Calculated properties

crystal  space group  system  method  surface energy γ [J/m2]
KSrTbWO6  F-43m, cubic  (100) surface  DFT-r2SCAN  1.07
Ag3AsSe4  I-42m  (211) surface  DFT-r2SCAN  0.27
Y2Co3Si  R-3m  (10-11) surface, no spin  DFT-PBEsol  1.74
Co8AuGe8Te7  P1, triclinic  (010) surface  DFT-r2SCAN  0.77